DFT results

CaAl2O4 (P21) | r2SCANh (remark: without LO-TO splitting) | highest optical phonon frequency at Γ: 906 cm-1
Ge₂MoO₆ (C2/c, No. 15) | r2SCAN+U+rVV10 (remark: without LO-TO splitting) | highest optical phonon frequency at Γ: 983 cm-1
lanthanum lutetium oxide (Pnma, No. 62) | HSE06 (remark: without LO-TO splitting) | highest optical phonon frequency at Γ: 632 cm-1
Ba₅In₄Sb₆ (Pmmn, No. 59) | r2SCAN+rVV10 (remark: without LO-TO splitting) | highest optical phonon frequency at Γ: 184 cm-1
Ca3In2O6 (Pmc21) | r2SCAN (remark: without LO-TO splitting) | highest optical phonon frequency at Γ: 619 cm-1
Mg₂HgF₆ (P4₂/mnm, No. 136) | r2SCAN (remark: without LO-TO splitting) | highest optical phonon frequency at Γ: 531 cm-1
gallium iodate (P6₃, No. 173) | r2SCAN (remark: without LO-TO splitting) | highest optical phonon frequency at Γ: 833 cm-1
stillwellite-type lead borophosphate | r2SCANh (remark: without LO-TO splitting) | highest optical phonon frequency at Γ: 1190 cm-1
ilmenite AgSbO3 (R-3) | r2SCANh (remark: without LO-TO splitting) | highest optical phonon frequency at Γ: 672 cm-1
AgCu₂PS₄ (Pmn2₁, No. 31) | r2SCAN (remark: without LO-TO splitting) | highest optical phonon frequency at Γ: 504 cm-1
ordered ZnSnAs₀.₅P₁.₅ (C2, No. 5) | r2SCAN (remark: without LO-TO splitting) | highest optical phonon frequency at Γ: 344 cm-1
K₃Bi₂(BO₃)₃ (P2₁/c, No. 14) | r2SCANh (remark: without LO-TO splitting) | highest optical phonon frequency at Γ: 1353 cm-1